formula, case, functional, remark, result
CH2N adsorbed on Al-terminated θ-CuAl2(001) precovered with 8.2 N per nm², 1.46 nm² cell, rev-vdW-DF2, "the surface itself rearranges; the layer rearranges into a higher form than its reference, and a lower one may exist; the search may have missed a lower arrangement of the layer; may include a further rebuilding of the surface", "d(C_ads–Al_surf), shortest 2.00 Å; d(N_ads–Al_surf), shortest 1.81 Å; intramolecular C–H bond length of the adsorbed species 1.11 Å; intramolecular C–N bond length of the adsorbed species 1.48 Å"
adlayer of Cp on Si-terminated TiSi(210) (axes b < c < a), slab area 0.97 × 10⁻¹⁴ cm² per cell, RPBE//rev-vdW-DF2, not checked against measurements, "E_f per adsorbate at 1.0 nm⁻² (average, referenced to CH4(g) and H2(g)) 6.11 eV"